optB86b-vdW predicts that a bilayer of GaSe-type GaInS2 (S-Ga-In-S from the bottom) on HfSe2 in AbC AccA stacking (sites labeled bottom to top, uppercase for anions and lowercase for cations, strained to the same lattice parameter) (remark: not checked against measurements) has a valence band maximum with respect to the top-surface vacuum level of -5.958 eV and a conduction band minimum relative to the top vacuum level of -5.487 eV.

GGA-PBEsol predicts that α-In₂Se₃-type In₂SeTe₂ QL, atomic order Se-In-Te-In-Te (bottom first) (reversed form (fourfold metal above) on the polar form's lattice, polar form being the one with its fourfold metal below) (remark: not checked against measurements) has a valence band maximum with respect to the top-surface vacuum level of -4.568 eV and a conduction band minimum relative to the top vacuum level of -3.924 eV.

HSE06 on r²SCAN+rVV10 geometries gives a bilayer of SnSSe (Se-Sn-S from the bottom) on ZrS2 in AbC BcA stacking (sites lettered from the bottom, anions in capitals, strained to a common lattice) (remark: not checked against measurements) a VBM at Γ relative to the vacuum level above of -6.816 eV, a fraction of the VBM probability density in layer 1 from the bottom of 0.00 %, a fraction of the VBM probability density in layer 2 from the bottom of 100 %, an E_CBM at M w.r.t. the vacuum above the top surface of -5.458 eV, a fraction of the CBM state localized on layer 1 from the bottom of 84 % and a fraction of the CBM state localized on layer 2 from the bottom of 16 %.

HSE06 on r²SCAN+rVV10 geometries predicts that a bilayer of MoSiGeN4 (N-Ge-N-Mo-N-Si-N from the bottom) on MoSiGeN4 (N-Si-N-Mo-N-Ge-N from the bottom) in AbBcBbA BcCaCcB stacking (stacking order: bottom → top, anions: uppercase) (remark: not checked against measurements) has a VBM at Γ relative to the vacuum level above of -5.493 eV, a fraction of the VBM probability density in layer 1 from the bottom of 71 %, a fraction of the VBM probability density in layer 2 from the bottom of 29 %, an energy of the conduction band bottom at K with the top-side vacuum level set to zero of -3.764 eV, a fraction of the CBM state localized on layer 1 from the bottom of 0.00 % and a fraction of the CBM state localized on layer 2 from the bottom of 100 %.

optB86b-vdW gives the AbC/AcB structure of antiparallel (AP) bilayer CdI₂ (stacking order: bottom → top, anions: uppercase) (remark: not checked against measurements) a valence band maximum with respect to the top-surface vacuum level of -6.353 eV and a conduction band minimum relative to the top vacuum level of -4.115 eV.

DFT-LDA predicts that a bilayer of H-MoSeTe (Te-Mo-Se from the bottom) on H-MoSeTe (Se-Mo-Te from the bottom) in AbA CbC stacking (stacking order: bottom → top, anions: uppercase) (remark: not checked against measurements) has a valence band maximum with respect to the top-surface vacuum level of -5.764 eV and a conduction band minimum relative to the top vacuum level of -4.532 eV.

DFT-LDA gives an antiparallel heterostructure with CdI₂-type ZnCl₂ as the upper layer and HfS₂ as the lower layer, AbC BaC stacked (sites labeled bottom to top, uppercase for anions and lowercase for cations, strained to the same lattice parameter) (remark: not checked against measurements) a valence band maximum with respect to the top-surface vacuum level of -6.231 eV and a conduction band minimum relative to the top vacuum level of -5.435 eV.

rev-vdW-DF2 predicts that a parallel bilayer of WSi2N4 in AbBcBbA BcCaCcB stacking (under a vertical pressure of 4 GPa, sites lettered from the bottom, anions in capitals) (remark: not checked against measurements) has a valence band maximum with respect to the top-surface vacuum level of -4.981 eV and a conduction band minimum relative to the top vacuum level of -3.242 eV.

rev-vdW-DF2 with spin-orbit coupling gives a parallel heterobilayer of MgCl₂ on HfS₂ with AbC BcA stacking (sites labeled bottom to top, uppercase for anions and lowercase for cations, strained to the same lattice parameter) (remark: not checked against measurements) a VBM at Γ relative to the vacuum level above of -6.387 eV, a fraction of the VBM probability density in layer 1 from the bottom of 100 %, a fraction of the VBM probability density in layer 2 from the bottom of 0.00 %, an E_CBM at M w.r.t. the vacuum above the top surface of -5.271 eV, a fraction of the CBM state localized on layer 1 from the bottom of 100 % and a fraction of the CBM state localized on layer 2 from the bottom of 0.00 %.

optB86b-vdW gives a parallel heterobilayer of MgCl₂ on ZrS₂ with AbC BcA stacking (sites labeled bottom to top, uppercase for anions and lowercase for cations, strained to the same lattice parameter) (remark: not checked against measurements) a valence band maximum with respect to the top-surface vacuum level of -6.472 eV and a conduction band minimum relative to the top vacuum level of -5.400 eV.

DFT-LDA gives a bilayer of GaSe-type GaInTe2 (Te-Ga-In-Te from the bottom) on GaSe-type GaInTe2 (Te-In-Ga-Te from the bottom) in AbbA BccB stacking (sites lettered from the bottom, anions in capitals) (remark: not checked against measurements) a valence band maximum with respect to the top-surface vacuum level of -5.168 eV and a conduction band minimum relative to the top vacuum level of -4.417 eV.

rev-vdW-DF2 predicts that 1L MgCl₂ on 1L PtSe₂ with parallel alignment and AbC-AbC stacking order (sites labeled bottom to top, uppercase for anions and lowercase for cations, strained to the same lattice parameter) (remark: not checked against measurements) has a valence band maximum with respect to the top-surface vacuum level of -5.577 eV and a conduction band minimum relative to the top vacuum level of -4.292 eV.

rev-vdW-DF2 with spin-orbit coupling predicts that monolayer PtS2 on a polar monolayer of α-In2Se3-type Ga2Te3 (2×2 on √3×√3 cells, rotated by 30°, the polar layer strained to fit, the polar layer's dipole away from PtS2, which lies on its sixfold side) (remark: not checked against measurements; rough, as the gap is nearly or fully closed) has a valence band edge with respect to the vacuum above, at Γ of the supercell's folded zone of -5.357 eV, a fraction of the VBM probability density in layer 1 from the bottom of 100 %, a fraction of the VBM probability density in layer 2 from the bottom of 0.00 %, a conduction band minimum relative to the vacuum above (at 0.13 of the way from M to K in the supercell's folded zone) of -5.346 eV, a fraction of the CBM state localized on layer 1 from the bottom of 91 % and a fraction of the CBM state localized on layer 2 from the bottom of 9 %.

DFT-LDA gives a single layer of NbOI₂-type TaOBr₂ (after relaxation of an initially polar structure) (remark: not checked against measurements; it has no polar well) a valence band maximum with respect to the top-surface vacuum level of -5.569 eV and a conduction band minimum relative to the top vacuum level of -4.715 eV.

rev-vdW-DF2 with spin-orbit coupling predicts that a bilayer of GaSe-type Ga2SeTe (Te-Ga-Ga-Se from the bottom) on ZrSe2 in AbC BaaB stacking (sites lettered from the bottom, anions in capitals, strained to a common lattice) (remark: not checked against measurements; rough, as the gap is nearly or fully closed) has a VBM at Γ relative to the vacuum level above of -5.000 eV, a fraction of the VBM probability density in layer 1 from the bottom of 2 %, a fraction of the VBM probability density in layer 2 from the bottom of 98 %, an E_CBM at M w.r.t. the vacuum above the top surface of -5.311 eV, a fraction of the CBM state localized on layer 1 from the bottom of 98 % and a fraction of the CBM state localized on layer 2 from the bottom of 2 %.

rev-vdW-DF2 gives a bilayer of GaSe-type Ga2SeTe (Se-Ga-Ga-Te from the bottom) on SnSe2 in AbC AbbA stacking (sites labeled bottom to top, uppercase for anions and lowercase for cations, strained to the same lattice parameter) (remark: not checked against measurements; rough, as the gap is nearly or fully closed) a valence band maximum with respect to the top-surface vacuum level of -5.093 eV and a conduction band minimum relative to the top vacuum level of -5.036 eV.

PBEsol with spin-orbit coupling predicts that an α-In₂Se₃-type monolayer of AlGaSe₂Te with Se-Al-Te-Ga-Se stacking from the bottom (polar start, lower cation fourfold and upper cation sixfold coordinated, relaxed) (remark: not checked against measurements; rough, as the gap is nearly or fully closed; the polar form is unstable; another form is lower than the polar one) has a vacuum-aligned VBM (upper-side vacuum as zero, at 0.04 of the Γ-to-K path) of -4.658 eV and an E_CBM at M w.r.t. the vacuum above the top surface of -5.114 eV.

rev-vdW-DF2 predicts that a 6-layer stack of MoS₂ in AbA BcB AbA BcB CaC AbA stacking (stacking order: bottom → top, anions: uppercase) (remark: not checked against measurements) has a valence band maximum with respect to the top-surface vacuum level of -5.619 eV and a conduction band minimum relative to the top vacuum level of -4.728 eV.

DFT-LDA predicts that a 5-layer stack of InSe in AbbA CaaC BccB CaaC AbbA stacking (stacking order: bottom → top, anions: uppercase) (remark: not checked against measurements) has a valence band maximum with respect to the top-surface vacuum level of -5.502 eV and a conduction band minimum relative to the top vacuum level of -4.902 eV.

DFT-LDA gives a bilayer of ZrSSe (S-Zr-Se from the bottom) in AbC BcA stacking (stacking order: bottom → top, anions: uppercase) (remark: not checked against measurements) a valence band maximum with respect to the top-surface vacuum level of -5.936 eV and a conduction band minimum relative to the top vacuum level of -5.664 eV.

DFT-LDA gives a 5-layer MoSe₂ polytype stacked AbA CaC BcB CaC AbA (anion sites in capitals, lettered from the bottom) (stacking order: bottom → top, anions: uppercase) (remark: not checked against measurements) a valence band maximum with respect to the top-surface vacuum level of -5.256 eV and a conduction band minimum relative to the top vacuum level of -4.439 eV.

r²SCAN gives an α-In2Se3-type monolayer of AlInSSe2 (Se-Al-S-In-Se from the bottom) (relaxed from a polar start, fourfold metal below and sixfold above) (remark: not checked against measurements) a valence band maximum with respect to the top-surface vacuum level of -6.492 eV and a conduction band minimum relative to the top vacuum level of -4.824 eV.

rev-vdW-DF2 with spin-orbit coupling gives a bilayer of GaSe-type GaInSe2 (Se-Ga-In-Se from the bottom) in AbbA CaaC stacking (stacking order: bottom → top, anions: uppercase) (remark: not checked against measurements) a vacuum-aligned VBM (upper-side vacuum as zero, at 0.19 of the Γ-to-K path) of -5.908 eV, a fraction of the VBM probability density in layer 1 from the bottom of 38 %, a fraction of the VBM probability density in layer 2 from the bottom of 62 %, a zone-center conduction-band minimum (CBM) measured from the upper-surface vacuum level of -5.009 eV, a fraction of the CBM state localized on layer 1 from the bottom of 60 % and a fraction of the CBM state localized on layer 2 from the bottom of 40 %.

r²SCAN+rVV10 predicts that monolayer H-MoTe2 on a polar monolayer of α-In2Se3-type Ga2Te3 (2×2 on √3×√3 cells, rotated by 30°, the polar layer strained to fit, the polar layer's dipole away from H-MoTe2, which lies on its sixfold side) (remark: not checked against measurements) has a valence band edge with respect to the vacuum above, at K of the supercell's folded zone of -5.084 eV, a fraction of the VBM probability density in layer 1 from the bottom of 1 %, a fraction of the VBM probability density in layer 2 from the bottom of 99 %, a conduction-band minimum referenced to the vacuum level above the slab, at M (folded supercell BZ) of -4.911 eV, a fraction of the CBM state localized on layer 1 from the bottom of 96 % and a fraction of the CBM state localized on layer 2 from the bottom of 4 %.

HSE06 on r²SCAN+rVV10 geometries gives the CdCl₂ (top)/SnSe₂ (bottom) bilayer with antiparallel alignment and AbC AcB stacking (sites labeled bottom to top, uppercase for anions and lowercase for cations, strained to the same lattice parameter) (remark: not checked against measurements) an Ev relative to the top-surface vacuum level (maximum at k = 0.25 × ΓM from Γ) of -6.482 eV, a fraction of the VBM probability density in layer 1 from the bottom of 100 %, a fraction of the VBM probability density in layer 2 from the bottom of 0.00 %, an E_CBM at M w.r.t. the vacuum above the top surface of -4.995 eV, a fraction of the CBM state localized on layer 1 from the bottom of 99 % and a fraction of the CBM state localized on layer 2 from the bottom of 1 %.

optB86b-vdW gives a 6-layer stack of WS₂ in AbA BcB AbA BcB CaC AbA stacking (stacking order: bottom → top, anions: uppercase) (remark: not checked against measurements) a valence band maximum with respect to the top-surface vacuum level of -5.414 eV and a conduction band minimum relative to the top vacuum level of -4.351 eV.

optB86b-vdW predicts that a parallel heterobilayer of CdCl₂ on HfSe₂ with AbC BcA stacking (sites labeled bottom to top, uppercase for anions and lowercase for cations, strained to the same lattice parameter) (remark: not checked against measurements) has a valence band maximum with respect to the top-surface vacuum level of -5.667 eV and a conduction band minimum relative to the top vacuum level of -5.083 eV.

HSE06 on r²SCAN+rVV10 geometries gives a parallel bilayer of GaSe in AbbA BccB stacking (at +2% biaxial strain, sites lettered from the bottom, anions in capitals) (remark: not checked against measurements) a vacuum-aligned VBM (upper-side vacuum as zero, at 0.14 of the Γ-to-K path) of -5.898 eV, a fraction of the VBM probability density in layer 1 from the bottom of 49 %, a fraction of the VBM probability density in layer 2 from the bottom of 51 %, a zone-center conduction-band minimum (CBM) measured from the upper-surface vacuum level of -3.926 eV, a fraction of the CBM state localized on layer 1 from the bottom of 50 % and a fraction of the CBM state localized on layer 2 from the bottom of 50 %.

r²SCAN+rVV10 gives a bilayer of GaSe-type GaInS2 (S-In-Ga-S from the bottom) on PtSe2 in AbC BccB stacking (sites labeled bottom to top, uppercase for anions and lowercase for cations, strained to the same lattice parameter) (remark: not checked against measurements) a vacuum-aligned VBM (upper-side vacuum as zero, at 0.24 of the Γ-to-K path) of -5.522 eV, a fraction of the VBM probability density in layer 1 from the bottom of 82 %, a fraction of the VBM probability density in layer 2 from the bottom of 18 %, a lowest conduction-band energy referred to the vacuum above (at 0.48 of the way from the zone centre to M) of -3.951 eV, a fraction of the CBM state localized on layer 1 from the bottom of 95 % and a fraction of the CBM state localized on layer 2 from the bottom of 5 %.

optB86b-vdW gives a bilayer of BiTeBr (Br-Bi-Te from the bottom) on BiTeBr (Te-Bi-Br from the bottom) in AbC AbC stacking (stacking order: bottom → top, anions: uppercase) (remark: not checked against measurements) a valence band maximum with respect to the top-surface vacuum level of -5.801 eV and a conduction band minimum relative to the top vacuum level of -4.236 eV.

optB86b-vdW predicts that a PtSSe (S-Pt-Se from the bottom) on GaS bilayer with the GaS layer on AbbA and the PtSSe layer on BaC sites (sites labeled bottom to top, uppercase for anions and lowercase for cations, strained to the same lattice parameter) (remark: not checked against measurements) has a valence band maximum with respect to the top-surface vacuum level of -5.390 eV and a conduction band minimum relative to the top vacuum level of -4.231 eV.

r²SCAN+rVV10 gives single-layer α-In₂Se₃-structured AlInS₃ with atomic planes S/Al/S/In/S from the bottom up (reversed form (fourfold metal above) on the polar form's lattice, polar form being the one with its fourfold metal below) (remark: not checked against measurements) a valence band maximum at the K point with respect to the top-surface vacuum level of -5.806 eV and a zone-center conduction-band minimum (CBM) measured from the upper-surface vacuum level of -3.711 eV.